Calculated properties

Task: estimate the r²SCAN+rVV10 result for tetragonal lead titanate (100) with a cubic gallium phosphide (110) overlayer.
Answer: work of separation W_sep 0.77 J m⁻², minimum interfacial distance 1.99 Å and interface dipole 0.70 eV

Task: estimate the r²SCAN+rVV10 with HSE06 band edges result for Ru(0001) on AlF3(10−10) (rhombohedral trifluoride structure).
Answer: n-SBH 2.68 eV

Q: What does r²SCAN give for largely disordered Ca3Mo on amorphous hafnium oxide, interfacial oxygen 4.5 nm⁻² (remark: a learned potential made the glass)?
A: The work function of the metal surface exposed by separating the interface is 2.959 eV.

Q: What does r²SCAN give for molybdenum sesquisulfide on a Ga2AsSb(001) substrate?
A: The interface energy per unit area is 0.27 J m⁻².

Q: What does r²SCAN give for titanium nitride on a gallium arsenide (001) substrate?
A: The interface energy per unit area is 1.59 J m⁻².

Task: estimate the r²SCAN result for sodium on a cadmium sulfide (10-10) substrate.
Answer: interface energy per unit area -2.40 J m⁻²

Q: What does r²SCAN with HSE06 band edges give for terbium on an indium arsenide (110) substrate (remark: this method failed a lab check: a barrier's change between two contacts on one III–V crystal; this method failed a lab check: a barrier's change between two nitrides or other such compounds on Si or Ge; 4f levels left out)?
A: The n-SBH is -0.58 eV and the p-SBH is 0.83 eV.

Q: What does HSE06 give for Si substituting for Ga at the Pd(001)/GaAs(001) interface (1.56 x 10^14 cm^-2) (remark: a lone dopant may differ; an idealized interface; the same calculation in r2SCAN failed its lab check on Si and Ge)?
A: The Schottky barrier height for electrons is 0.71 eV and the hole Schottky barrier height is 0.64 eV.